When LuIrAl (10-10) [#189] (film 17.9 angstroms in thickness) is calculated with r2SCAN+SOC (remark: doubtful: it includes the strain energy of another functional's geometry), the surface energy γ is 1.77 J m-2.
We ran r2SCAN on a neutral aluminum antisite on the gallium site in In3Ga2AlAs6 [#25] (24-atom supercell, referenced to the pure elements) and found that its formation energy is -0.39 eV.
We ran HISS on the (100) surface of Cd4MnS4Se [I-4] (9.2 Å film) and found that its electron affinity χ is 3.74 eV.
We ran r2SCAN on silver-site palladium (next to 5 Ag, 4 Au and 3 In) in Au2Ag3In2 [#12] (1 of 12 replaced) and found that its D(E) averaged from about 0.4 eV below to about 0.4 eV above EF is 0.261 states/eV per atom.